Simulation summary

Task: estimate the r²SCAN result for cubic indium monoarsenide (InAs) (F-43m) (shear plane (110), shear direction [1-10], remaining stresses zero).
Answer: distance between the In-As neighbours that the load stretches most (at 0% shear strain) 2.646 Å, distance between the In-As neighbours that the load stretches most (at 1.4% shear strain) 2.646 Å, distance between the In-As neighbours that the load stretches most (at 3.5% shear strain) 2.646 Å, distance between the In-As neighbours that the load stretches most (at 7% shear strain) 2.647 Å, distance between the In-As neighbours that the load stretches most (at 10.5% shear strain) 2.650 Å and distance between the In-As neighbours that the load stretches most (at 14% shear strain) 2.653 Å